Calculated properties

SrCaGe3 [Pnma] by DFT-PBEsol => total magnetic moment per atom 0.00 μB per atom
V₂PdBaRb₂O₈ [P-1] by DFT-HSE06 => calculated minimum direct energy gap 3.65 eV, bandgap calculated with spin–orbit coupling (SOC) 3.46 eV